DFT results

We ran PBEsol on Sr5Bi3O [Fmmm] (remark: doubtful: the cell's symmetry or starting geometry may have kept it from a lower structure) and found that its lattice constant a is 12.36 Å, its lattice constant b is 12.40 Å and its lattice constant c is 15.25 Å.
We ran PBEsol on the (101) surface of YSc4Pd5 [P4/mmm] (9.8 Å film) and found that its work function is 3.70 eV.